DFT results

With HSE06, we obtain for Al4CdAs2P2S [Pm, no. 6] a theoretical smallest direct gap of 2.345 eV.
Calculations on ordered HfGe0.5Si0.5O4 [I-4, no. 82] with HSE06 yield a theoretical smallest direct gap of 6.617 eV.
With HSE06+D3, we obtain for C8H10N2O6 [P1, no. 1] a theoretical smallest direct gap of 4.571 eV.
Calculations on ZnPb3S4 [Pmn2_1, no. 31] (cell parameters taken from Pb3SnS4) with vdW-DF-cx yield a theoretical smallest direct gap of 1.204 eV.
Calculations on PNO2F6 [C2/m, no. 12] with B1WC yield a theoretical smallest direct gap of 5.432 eV.
With LDA, we obtain for CSe2 [Pa-3, no. 205] a theoretical smallest direct gap of 2.103 eV.
Calculations on montroydite (HgO) (-0.8% uniaxial strain parallel to [010]) with DD-r2SCANH yield a theoretical smallest direct gap of 2.869 eV and a median energy of the optical transitions of 7.082 eV.
Calculations on BaNiO3 [P63mc] with TASK yield a theoretical smallest direct gap of 1.642 eV.
Calculations on Al2LuYO6 [P4/mmm, no. 123] (cell parameters taken from LaLuAl2O6) with OFR2 yield a theoretical smallest direct gap of 3.255 eV.
Calculations on TeI [P-1, no. 2] with GW (G0W0 from PBE) yield a theoretical smallest direct gap of 1.565 eV. As measured, TeI (α, P-1) has an optical gap of 1.32 eV (optical).
Calculations on PbCs2Te2 [Ibam, no. 72] (under biaxial strain of +2.4% in the (001) plane) with HSE06 yield a theoretical smallest direct gap of 2.088 eV, an energy relative to the unstrained cell of 4.791 meV/atom and a mean in-plane stress, positive in tension of 0.527 GPa.
With HSE06, we obtain for BaCaBiBr [R-3m] (on the lattice of BaCaSbBr) a theoretical smallest direct gap of 2.571 eV and a hole mass (harmonic mean over directions) of 1.475 m_e.